## dangling bond of Si3≡C• type near the SiO2 interface with both polar faces of 4H-SiC (model 3), 0.8 Å into the 4H-SiC from interface 2, the C face, (000-1), of 4H-SiC against SiO2, total charge 0, reaction: C-H → bare C + H on a nearby anion
RPBE + transition-state theory with a kT/h prefactor results
remark: one path at one site in one model; the same calculation in HSE06 missed its lab check
order of magnitude, log10(k/s⁻¹), of the forward rate with zero-point vibrational energy correction at 125 °C: -23.2
order of magnitude, log10(k/s⁻¹), of the forward rate with zero-point vibrational energy correction at 400 °C: -8.2

## regular O site near the SiO2/Si(110) interface, 0.7 Å into the amorphous SiO2 from interface 1, total charge +1, reaction: H in a bond of the channel → H on the interface's O
r2SCAN + transition-state theory with a kT/h prefactor results
remark: one path at one site in one model; the reactants have a lower arrangement; not checked against measurements
order of magnitude, log10(k/s⁻¹), of the forward rate with zero-point vibrational energy correction at 125 °C: -3.0
order of magnitude, log10(k/s⁻¹), of the forward rate with zero-point vibrational energy correction at 400 °C: 3.7